Computed values

Compound, Symmetry, Theory, VRH shear modulus G [GPa], Young's modulus (Voigt–Reuss–Hill average) [GPa], C11 [GPa], C12 [GPa], C13 [GPa], C33 [GPa], experiment
wurtzite zinc telluride, P6₃mc, PET-OMAD-S (machine-learned potential), 23.25, 60.09, 81.65, 36.80, 25.94, 93.84, "ZnTe (F-43m): shear modulus = 23.5 GPa, Young's modulus = 61 GPa (literature aggregate value)"